Si3N4 (P63/m, hexagonal), β-Si3N4-type structure, in biaxial tension in (11-20), equal strains in the plane, free along its normal
functional: HSE06 on r²SCAN geometries
remark: not checked against measurements; in r2SCAN an instability sets in before the peak
ideal biaxial tensile strength (estimated at the r2SCAN strain of maximum stress): 54.4 GPa

Ta (Im-3m, cubic), in biaxial tension in (111), equal strains in the plane, free along its normal
functional: RPBE
remark: not checked against measurements; in r2SCAN an instability sets in before the peak
first-peak true stress of the perfect crystal in biaxial tension: 32.2 GPa
nominal equibiaxial strain at the stress maximum: 24 %

C (Fd-3m, cubic), in biaxial tension in (100), equal strains in the plane, free along its normal
functional: HSE06 on r²SCAN geometries
remark: not checked against measurements
ideal biaxial tensile strength (estimated at the r2SCAN strain of maximum stress): 123.1 GPa

TiN (Fm-3m, cubic), in biaxial tension in (111), equal strains in the plane, free along its normal
functional: RPBE
remark: not checked against measurements; in r2SCAN an instability sets in before the peak
first-peak true stress of the perfect crystal in biaxial tension: 49.9 GPa
nominal equibiaxial strain at the stress maximum: 18 %

Rh (Fm-3m, cubic), in biaxial tension in (111), equal strains in the plane, free along its normal
functional: RPBE
remark: not checked against measurements; in r2SCAN an instability sets in before the peak
first-peak true stress of the perfect crystal in biaxial tension: 29.1 GPa
nominal equibiaxial strain at the stress maximum: 14 %

SiO2 (P3121, trigonal), α-quartz structure, in biaxial tension in (10-10), equal strains in the plane, free along its normal
functional: RPBE
remark: not checked against measurements; the crystal gives way abruptly
first-peak true stress of the perfect crystal in biaxial tension: 29.3 GPa
nominal equibiaxial strain at the stress maximum: 18.5 %

GaAs (F-43m, cubic), in biaxial tension in (111), equal strains in the plane, free along its normal
functional: HSE06 on r²SCAN geometries
remark: not checked against measurements
ideal biaxial tensile strength (estimated at the r2SCAN strain of maximum stress): 13.0 GPa

Al2O3 (R-3c, rhombohedral), corundum-type structure, in biaxial tension in (10-10), equal strains in the plane, free along its normal
functional: PBEsol
remark: not checked against measurements; in r2SCAN an instability sets in before the peak
first-peak true stress of the perfect crystal in biaxial tension: 33.4 GPa
nominal equibiaxial strain at the stress maximum: 10.5 %

Ir (Fm-3m, cubic), in biaxial tension in (100), equal strains in the plane, free along its normal
functional: r²SCAN
remark: not checked against measurements; in r2SCAN an instability sets in before the peak
first-peak true stress of the perfect crystal in biaxial tension: 39.5 GPa
nominal equibiaxial strain at the stress maximum: 11.2 %
ideal strength normalized by the biaxial modulus: 0.057

Ga2O3 (C2/m, monoclinic), β-gallia-type structure, axes b < c < a, β = 104°, in biaxial tension in (001), equal strains in the plane, free along its normal
functional: PBEsol
remark: not checked against measurements; in r2SCAN an instability sets in before the peak
first-peak true stress of the perfect crystal in biaxial tension: 26.0 GPa
nominal equibiaxial strain at the stress maximum: 10.5 %

TiSi2 (Fddd), C54 structure, axes b < a < c, in biaxial tension in (100), equal strains in the plane, free along its normal
functional: r²SCAN
remark: not checked against measurements; in r2SCAN an instability sets in before the peak
first-peak true stress of the perfect crystal in biaxial tension: 27.0 GPa
nominal equibiaxial strain at the stress maximum: 12 %
ideal strength normalized by the biaxial modulus: 0.058

AlN (P63mc, hexagonal), wurtzite structure, in biaxial tension in (10-10), equal strains in the plane, free along its normal
functional: r²SCAN
remark: not checked against measurements
first-peak true stress of the perfect crystal in biaxial tension: 40.6 GPa
nominal equibiaxial strain at the stress maximum: 16 %
ideal strength normalized by the biaxial modulus: 0.094

Ge (Fd-3m, cubic), in biaxial tension in (110), equal strains in the plane, free along its normal
functional: HSE06 on r²SCAN geometries
remark: not checked against measurements; a rough estimate, from a coarse k-mesh
ideal biaxial tensile strength (estimated at the r2SCAN strain of maximum stress): 13.0 GPa

InP (F-43m), in biaxial tension in (100), equal strains in the plane, free along its normal
functional: r²SCAN
remark: not checked against measurements
first-peak true stress of the perfect crystal in biaxial tension: 11.3 GPa
nominal equibiaxial strain at the stress maximum: 22 %
ideal strength normalized by the biaxial modulus: 0.121

NiSi (Pnma, orthorhombic), MnP-type structure, axes b < a < c, in biaxial tension in (001), equal strains in the plane, free along its normal
functional: RPBE
remark: not checked against measurements; not well converged with the k-mesh, so an early peak may not be real
first-peak true stress of the perfect crystal in biaxial tension: 14.1 GPa
nominal equibiaxial strain at the stress maximum: 12.7 %

HfO2 (P21/c, monoclinic), baddeleyite structure, axes a < b < c, β = 100°, in biaxial tension in (010), equal strains in the plane, free along its normal
functional: r²SCAN
remark: not checked against measurements; in r2SCAN an instability sets in before the peak
first-peak true stress of the perfect crystal in biaxial tension: 15.0 GPa
nominal equibiaxial strain at the stress maximum: 6 %
ideal strength normalized by the biaxial modulus: 0.056